We ran HSE06 on r2SCAN geometries on an O atom (bonded to 2 Ga and 1 Zn at 1.85 to 2.00 Å) in underdense amorphous InGaZnO4 of density 4.75 g/cm³ (defect-free, quenched sample 6) (remark: such values missed their lab check; a learned potential made the glass) and found that its C_Q(¹⁷O) is 4.97 MHz.